Computed values

Compound, Symmetry, Case, Theory, Remark, Surface formation energy [J/m^2]
(100) PdAl3 surface, Pnma, film thickness 13.4 Å, r²SCAN, -, 1.5
(10-10) Sc3Ru2Ir surface, P-3m1, film thickness 11.7 Å, vdW-DF, doubtful: it includes the strain energy of another functional's geometry, 2.1
In3P2Sb, Cmc21, "(110) surface, 8.4 Å film", PET-OMAD-S (machine-learned potential), -, 0.5
(11-20) AgCu6 surface, R-3, film thickness 3.4 Å, GGA-PBEsol, -, 1.7
KSrBr3, Cmcm, "(110) surface, 12.6 Å film", GGA-PBEsol, -, 0.3
(10-10) Hf3Ti2In3 surface, P63/mcm, film thickness 14.2 Å, GGA-PBEsol, -, 1.7
(100) YZrAs surface, P4/nmm, film thickness 4.1 Å, PET-OMAD-S (machine-learned potential), -, 1.3
(101) CaLa2O2 surface, I4/mmm, film thickness 12.0 Å, SCAN+rVV10, doubtful: it includes the strain energy of another functional's geometry, 0.7
(110) NdN surface, Fm-3m, film thickness 3.5 Å, GGA-PBEsol, -, 1.1
(100) Li2Ba2ThS5 surface, C2/m, film thickness 12.0 Å, DFT-LDA, doubtful: it includes the strain energy of another functional's geometry, 0.5
(101) Cr2Rh3Zn surface, P4/mmm, film thickness 5.7 Å, r²SCAN, -, 2.2
(100) YFeSi surface, P4/nmm, film thickness 8.0 Å, BEEF-vdW, doubtful: it includes the strain energy of another functional's geometry, 1.8